Computed values

1. BaTiN2 (P4/nmm): GGA-PBEsol formation enthalpy -1.4 eV/atom
2. PtCu3 (Pmmm): PET-OMAD-S (machine-learned potential) Hill-averaged shear modulus GH 52.38 GPa, Young's modulus (Voigt–Reuss–Hill average) 142.9 GPa, VRH Poisson's ratio 0.364, longitudinal wave velocity of the polycrystalline aggregate 4.347 km s⁻¹, polycrystalline transverse sound velocity 2.011 km s⁻¹, θD^el 291.7 K
3. Ga7P4As2Sb (R3m): r²SCAN lattice parameter a 3.965 Å, unit-cell edge length c 68.14 Å, mass density 4.744 g/cm³, average nearest-neighbor distance 2.396 Å
4. Sr2NiAuN (P4/mmm): PET-OMat-S (machine-learned potential) Hill-averaged shear modulus GH 29.81 GPa, Young's modulus (Voigt–Reuss–Hill average) 77.58 GPa, C11 113.0 GPa, C12 27.30 GPa, C13 30.51 GPa, C33 203.8 GPa
5. HfMoS4 (C2/c): r2SCAN+rVV10 mass density 5.551 g/cm³, average nearest-neighbor distance 2.411 Å, lattice parameter a 11.79 Å, b-axis length 6.966 Å, unit-cell edge length c 5.866 Å, angle between the a and c axes of the conventional cell 91.18 degrees
6. LiSb3O4F2 (Amm2): PBEsol+D3 (remark: doubtful) CBM effective mass 0.46 mₑ
7. CaAl2Si2O8 (P-3): rigid-ion Morse (force field) C44 44.31 GPa, VRH Poisson's ratio 0.305, longitudinal wave velocity of the polycrystalline aggregate 7.912 km s⁻¹, polycrystalline transverse sound velocity 4.192 km s⁻¹, θD^el 602.4 K [lab value: CaAl2Si2O8 (Ca-feldspar, P-1): transverse speed of sound 3.75 km/s; CaAl2Si2O8 (P-1): Debye temperature 546 K (298 K, from elastic constants); CaAl2Si2O8 (anorthite, P-1): Poisson's ratio 0.308, longitudinal speed of sound 7050 m/s (298 K, average over crystal directions)]
8. RbY2TlSe4 (P-6m2): PET-MAD-S 1.6 (machine-learned potential) compression modulus 38 GPa
9. BaPO3 (Fm-3m): vdW-DF2 (remark: doubtful) reciprocal of the direction-averaged inverse hole effective mass 1.123 mₑ
10. hexagonal perovskite BaNiO3, -0.75% biaxial strain in the (10-10) plane: r²SCAN (remark: without LO-TO splitting) top zone-centre optical mode 657 cm-1
11. HfPt4S10 (C2/m): evGW0@PBEsol computed minimum direct band gap 1.758 eV
12. AgNiZn2 (P4/mmm): HSE03 (remark: without LO-TO splitting) top zone-centre optical mode 209 cm-1